According to HSE06 on r²SCAN+rVV10 geometries, a free-standing (-101) slab of monoclinic (P21/c) Hf0.5Zr0.5O2 with 3 cation layers (Hf planes alternating with Zr planes, no capping or adsorbates) (remark: not checked against measurements; the film left that phase as it relaxed, and what it became depends on the search) has an excess energy per surface area (mean of both faces, relative to the crystal) of 1.224 J/m², an energy relative to the bulk monoclinic (P21/c) phase of 892.1 meV per cation and a magnitude of the difference between its faces' vacuum levels of 0.01 eV.
According to transition-state theory on HSE06-D3(BJ)//r²SCAN+rVV10 with a ωB97M-V cluster correction, the etch step (*O)2SiF2 + H2O(g) → (*O)SiF2(OH) + *OH (H2O breaking the Si-O back bond; once the site has reacted with 1 HF) on α-cristobalite SiO2(101) with 4.9 F per nm² (1.63 nm² cell) (remark: r2SCAN+rVV10 missed its lab check on barriers; a lower path may exist) has a log10 of the rate of crossing the barrier in s⁻¹ (from the gas at 1 Torr, per free site, 25 °C) of -14.3, a log10 of the rate of crossing the barrier in s⁻¹ (from the gas at 1 Torr, per free site, 250 °C) of -7.3, a log10 of the rate of crossing the barrier in s⁻¹ (from the gas at 1 Torr, per free site, 600 °C) of -3.4, a log10 of the rate constant of crossing the barrier in s⁻¹ (from the adsorbed state, 25 °C) of -7.9 and a log10 of the rate constant of crossing the barrier in s⁻¹ (from the adsorbed state, 250 °C) of 0.3.
According to r2SCAN meta-GGA, a Ga atom (bonded to 4 O; 3.66 Å from the defect) at an O vacancy holding one H (charge -1; as H on metal; the missing O was bonded to 1 Ga and 3 Zn; nearest metals Ga at 1.6 Å, Zn at 1.6 Å, Ga at 2.0 Å, Ga at 3.2 Å and Ga at 3.3 Å) in non-crystalline In–Ga–Zn oxide with [In]:[Ga]:[Zn] = 1:3:2 (remark: such values missed their lab check; a learned potential made the glass; it may ionize in a larger cell; metals trap two of the electrons, and in HSE06 such forms are almost never as stable as charge +1) has a quadrupole coupling C_Q of ⁷¹Ga of 14.1 MHz and a field-gradient asymmetry η of 0.56.
At the ωB97M-V/SMD//B3LYP-D4 with no outer waters level, [Fe(C3H4N2)(H2O)5]3+ (solvent: water) (octahedral, sextet, ligand bound by 1 ring N, protonated at ring N; ligand, in any protonation state: imidazole) shows an intrinsic atomic orbital charge on Fe of 1.99 e, an intrinsic atomic orbital charge on the imidazole ligand of 0.25 e, a mean intrinsic atomic orbital charge per water ligand of 0.15 e, an intrinsic atomic orbital charge on the most positive H of 0.457 e and a spin population on Fe of 4.40.
According to r2SCAN meta-GGA, an In atom (bonded to 5 O; 2.78 Å from the defect) at an O vacancy holding two H (charge +2; as one H on metal and a hydroxyl; the missing O was bonded to 2 In and 1 Ga; nearest metals Ga at 1.9 Å, In at 2.3 Å, In at 2.3 Å, Ga at 3.6 Å and In at 3.7 Å) in a-In-Ga-O (cation ratio In:Ga = 1:1) (remark: not checked against measurements; a learned potential made the glass; without the cell's charged background, about 0.2 eV higher per unit of positive charge; with the core hole its sign may differ) has an initial-state In 1s binding-energy shift (relative to its element's mean in the defect-free film) of -0.26 eV and an initial-state In 1s binding-energy shift (relative to the same atom without the defect) of 0.22 eV.
At the r²SCAN+rVV10 with PBEsol's Born charges and ε∞ level, BaTiO3 (perovskite, 8 f.u. cell, 7 Sn in place of Ti) (one quasi-random cell, stress-free, space group Pm-3m, pseudocubic axes a ≤ b ≤ c, single domain at 0 K and fixed strain) (remark: not checked against measurements) shows a permittivity between fields of ±1 MV/cm (along c) of 23.6, a polarization induced by 1 MV/cm (along c) of 2.00 μC/cm² and an energy density stored at 1 MV/cm (along c) of 1.00 J/cm³.
According to r2SCAN meta-GGA, Ag_Ta in a-Ta36Si14N50 (average over sites) (remark: not checked against measurements; a learned potential made the glass; only 1 site gave a value) has a substitution energy (against bulk Ag and bulk Ta) of 2.58 eV.
According to r2SCAN meta-GGA, Na substituting for Ga at a mixed (a+c) threading dislocation in gallium nitride (GaN) (#186) (b = (1/3)⟨11-23⟩, u = [0001], gliding on (1-100), lowest-energy core of those found, linear defect density 1/(10.4 Å)) (remark: this method missed its lab check in Si; may not be converged with the cell's size; the clean core glided as it trapped holes) has a binding energy to the dislocation (positive if they attract, Fermi level 0.5 eV above the valence band) of 4.11 eV and a binding energy to the dislocation (positive if they attract, Fermi level 1.99 eV above the valence band) of 2.41 eV.
According to G₀W₀@r²SCAN + r²SCAN relaxation energies, interstitial Zn in diamond-cubic Ge (Fd-3m) (remark: an unsure finite-size correction; a lower state may be missing; spin-orbit coupling matters here, and is left out; not converged with the cell's size; not checked against measurements) has a transition level above valence band (+1/0) of 0.50 eV.
At the PBEsol on r²SCAN geometries level, He interstitial at the (111) ISF in Pt (#225) (remark: not checked against measurements; may be too low, as whole planes slid) shows a segregation energy (on the lowest site in the fault, negative if bound) of -0.850 eV.
At the PBEsol on r²SCAN geometries level, slip by 1/6[11-2] on the (111) plane in Cu (#225) (generalized planar fault energy path for twinning, starting from an existing ISF, slip on the adjacent plane) (remark: not checked against measurements) shows a unstable stacking fault energy (relaxed only along the normal, relative to the perfect crystal) of 216 mJ/m² and a fault energy after the whole slip (relaxed only along the normal, relative to the perfect crystal) of 47.6 mJ/m².
According to HSE06 on r²SCAN+rVV10 geometries, cation–anion codoped Pca2₁ HfO2 (V on 3.12% of cation sites, N on 1.56% of anion sites) (0 GPa, Hf31VO63N quasirandom supercell, single configuration) (remark: not checked against measurements) has a theoretical band gap (counting any defect levels) of 3.7 eV.
At the B3LYP-D4/C-PCM level, the first intermediate along the Si–N bond-breaking pathway for Si(NH2)(OH)2-N(SiH3)2 (SiN_x cluster model) + HF in water (3 further explicit waters, etchant at 1 mol/L, associative path; at this point: adduct) shows a Si-N distance (bond to the leaving group) of 1.758 Å, a Si-F distance (new bond) of 1.712 Å and an angle between the new bond and the bond to the leaving group of 96 degrees.
According to HSE06 (partly with r²SCAN force constants) + T-matrix and Boltzmann transport, a boron-for-arsenic substitution in zinc blende InAs (#216) (defects of charge -2 at 1 × 10²⁰ cm⁻³, no scattering by free electrons or holes) (remark: the same calculation in r2SCAN missed its lab check on dopants that give free carriers; the defect's scattering is probably a little low) has a mean phonon-defect scattering rate from the force-constant change alone (0.5 THz) of 0.019 ns⁻¹, a mean phonon-defect scattering rate from the force-constant change alone (1 THz) of 0.59 ns⁻¹, a mean phonon-defect scattering rate from the force-constant change alone (1.5 THz) of 13 ns⁻¹ and a mean phonon-defect scattering rate from the force-constant change alone (2 THz) of 55 ns⁻¹.
According to rev-vdW-DF2, CH3NCH2 adsorbed on the Ir(111) surface has a shortest bond from adsorbate C to surface Ir of 2.09 Å, a shortest bond from adsorbate N to surface Ir of 2.10 Å, a C-H bond length within the adsorbate of 1.10 Å and a longest C-N bond length within the adsorbate of 1.47 Å.
According to ωB97M-V//ωB97X-D3(BJ), the gas-phase dissociation (CH2SiCl2)2⁻ → C2H3Cl4Si2⁻ (SMILES Cl[Si]1(Cl)[CH][Si](Cl)(Cl)C1) + H (parent molecule: 1,1,3,3-tetrachloro-1,3-disilacyclobutane) (remark: not checked against measurements) has a dissociation energy at 0 K of 1.53 eV.
At the r2SCAN meta-GGA level, substitutional Sn on the Al site at the (10-10) IDB* in aluminum nitride (AlN) (#186) (in the q = +1 charge state) (remark: not checked against measurements) shows a segregation energy (on the site nearest the fault plane, negative if bound) of 0.157 eV and a segregation energy (on the lowest site near the fault, negative if bound) of -0.016 eV.
According to r2SCAN meta-GGA, zinc diffusion via vacancies in titanium nitride (TiN) (#225) (N-site substitutional–vacancy pair, vacancy also on the N site) (remark: not checked against measurements; activation energies built on it missed their lab check) has a migration barrier (in all three dimensions) of 2.86 eV and a top of the highest hop in which the guest moves (above the lowest guest-vacancy pair) of 2.18 eV.
According to ωB97X-D3(BJ), the gas-phase silylation Pt(acac)2 + SiH4 → Pt(SiH3)(acac) + Hacac (Hacac: acetylacetone (enol), acac: acetylacetonate) (remark: a species has a lower, rearranged form) has a Pt-Si distance (new bond in the first product) of 2.13 Å, a Pt-Si Mayer bond order (new bond in the first product) of 1.51 and a Hirshfeld charge on the Pt in the first product of 0.11 e.
According to r²SCAN + Boltzmann transport, Al-terminated θ-CuAl2(001) with one adsorbed Cl atom per cell (144 Å² surface cell) (remark: this method missed its lab check on pure metals) has a diffuseness 1 - p of electron scattering (share of drift momentum lost, 0 if specular) of 0.266, an added resistivity times thickness per surface of a thick film of 5.30 μΩ cm nm, a diffuse-scattering cross-section per defect of 12.0 Å² and a rise in resistivity times thickness over the clean surface's, scaled to one defect per nm² of 2.38 μΩ cm nm.
According to r²SCAN+rVV10, a full inhibitor layer of phenol (bound by phenol → C6H5O* + ½ H2) on bare W(110) slab (A = 1.48 nm², θ = 2.7 molecules nm⁻²) has a work function of 3.66 eV.
According to HSE06 on r²SCAN geometries, 1.56 at.% Sb-substituted Ge (Fd-3m, impurity density 6.8×10²⁰ cm⁻³) (periodic arrangement of neutral dopant atoms, undoped bulk r2SCAN cell dimensions, without spin-orbit coupling, E_CBM evaluated at L) (remark: not checked against measurements) has a band velocity relative to the undoped band's (corrected for the array's band folding, at the Fermi surface) of 1.01, a spectral weight kept by the unfolded band (at the Fermi surface) of 98 %, a share of the band on Sb (at the Fermi surface) of 3.3 % and a share of the band on the replaced atom before doping (at the Fermi surface) of 1.6 %.
At the rev-vdW-DF2 level, the bond-breaking step that turns adsorbed Sc(C2H5)Cl2 into adsorbed Sc(C2H4)Cl2 plus hydrogen adatom on Al/Sc-terminated Al3Sc(111) (remark: this method missed its lab check; the barrier may be too low, as DFT didn't follow the whole path) shows an activation barrier from the adsorbed reactant of 0.79 eV.
At the DLPNO-CCSD(T)/CBS//B3LYP-D4 plus ωB97M-V/SMD solvation level, the combined attack of HF(aq) and H3O⁺(aq) that cleaves the Si–N bond in silicon nitride modeled as the cluster Si(OH)3-NHSiH3 (1 M pre-complexed etchant, +3 explicit H2O, associative route) (remark: this method missed its lab check) shows a Gibbs energy of the reactant complex relative to the separated reactants (25 °C) of 14.7 kJ/mol, a Gibbs energy of the first transition state relative to the separated reactants (Si-F forms and H transfer, 25 °C) of 32.3 kJ/mol, a Gibbs energy of the intermediate relative to the separated reactants (adduct, 25 °C) of -19.6 kJ/mol, a Gibbs energy of the second transition state relative to the separated reactants (Si-N breaks, 25 °C) of -5.4 kJ/mol and a Gibbs energy of the product complex relative to the separated reactants (25 °C) of -68.8 kJ/mol.
According to rev-vdW-DF2, (benzene)(1,3-cyclohexadiene)ruthenium adsorbed on Co(0001), with a full layer of H in fcc hollows (coverage 1.19 per nm², intact) (remark: not checked against measurements) has an adsorption energy (negative if bound) of -0.61 eV.
At the LAK + Boltzmann transport with a constant mean free path level, naldrettite (Pd2Sb) (after r2SCAN structural relaxation, unit cell with a < c < b) (remark: the same calculation in r2SCAN missed its lab check) shows an apparent carrier density from the size of the mean Hall coefficient at 295 K of 3.43 ×10²² cm⁻³ and a Hall mobility at 295 K per nm of mean free path of 0.646 cm²/(V s).
At the rev-vdW-DF2 level, the band of the Si-N stretch of NH2 bonded to Si (mixed with the motion of the slab's own bonds; one mode per cell) at the reacting site after the step NH3(g) → NH2* + H* (at the two atoms of one dimer (bare Si and bare Si)) on clean, 2×1-reconstructed (001) face of silicon (cell covering 2.4 square nanometres) (remark: the product may have lower forms) shows a mean length of the stretching bonds of 1.735 Å.
According to HSE06+rVV10 on r²SCAN+rVV10 geometries, a single Fe adatom on freestanding graphene with a six-atom vacancy where one complete ring is removed (remark: the same calculation in r2SCAN+rVV10 missed its lab check) has a binding energy (at its deepest site, against the free atom, positive if bound) of 5.85 eV and an energy relative to an adatom on the pristine sheet (at its deepest site) of -5.71 eV.
At the r²SCAN+rVV10 level, a cubic-derived (Fm-3m) ZrO2 (111) film with 4 layers of metal ions and vacuum on both sides (clean surface, symmetry-constrained) (remark: the same calculation in HSE06 missed its lab check; keeps its phase only while its symmetry is held; the k-mesh can miss a band edge) shows an ionisation energy (from the bulk band edge, mean of both faces) of 7.16 eV.
At the PBE0-D3(BJ)/SMD//B3LYP-D4 with 12 explicit outer waters level, the aqueous equilibrium [IrCl2(H2O)4]⁺ + Cl⁻ ⇌ [IrCl3(H2O)3] + H2O (remark: the same calculation in ωB97M-V/SMD missed its lab check; the method's mean absolute error on like measurements is 2.2 log units) shows a log10 of the binding constant at 25 °C of 3.5.
At the RPBE ΔSCF on r²SCAN+rVV10 geometries level, a C atom (in C5H5Mg; bonded to H, 2 C and Mg; one of 5 alike) of reacted MgCp2 (split into C5H5Mg (on Rh) and C5H5 (on Rh)) on Rh(111) (clean surface) (at a coverage of 1.01/nm²) (remark: its lab check passed, but had no case like this; other products may be lower; a charge-transfer final state, so the main line may lie higher) shows a core-level C 1s binding energy (from the Fermi level, calibrated to one measured line) of 284.16 eV.
At the PBEsol on r²SCAN geometries level, tin interstitial in amorphous SiO2 (charge state +1, averaged over cells) (remark: the same calculation in r2SCAN missed its lab check; a learned potential made the glass) shows a barrier to migrate 10 Å from its lowest site of 0.70 eV.